Computed values

Crystal; Space group; Case; Method; Remark; Energy of formation [eV]
V2Ti2C3N; R-3m; point defect Va_{V}×, 32-site supercell, all Δμ = 0 relative to the elemental phases; PET-OMat-S (machine-learned potential); -; 5.0
VWCr2; Fm-3m; neutral Cr vacancy, 32-atom cell, from the pure elements; DFT-r2SCAN; -; 2.9
Pb7SSe5Te; Cm; neutral Se vacancy (site 1 of 5), 42-atom cell, from the pure elements; DFT-HSE06; doubtful: it includes the strain energy of another functional's geometry; 2.5
HgCdSSe; Pmn21; point defect Va_{S}×, 32-site supercell, all Δμ = 0 relative to the elemental phases; DFT-PBEsol; -; 1.7
AuPt; P4/nmm; point defect Pt_{Au}×, in the platinum-rich limit, using a cell of 36 atoms; DFT-PBEsol; -; 0.2
Cu6CrO8; Fm-3m; neutral F interstitial, 30-atom cell, from the pure elements; DFT-r2SCAN; doubtful: it includes the strain energy of another functional's geometry; -3.3
Sn2CsBr5; Fmmm; point defect Br_{i}×, 32-site supercell, all Δμ = 0 relative to the elemental phases; r2SCAN-L; doubtful: it includes the strain energy of another functional's geometry; 0.9
Sr2AuSb; P4/mmm; neutral Au-on-Sr antisite, 32-atom cell, from the pure elements; MACE-MPA-0 (machine-learned potential); -; 2.3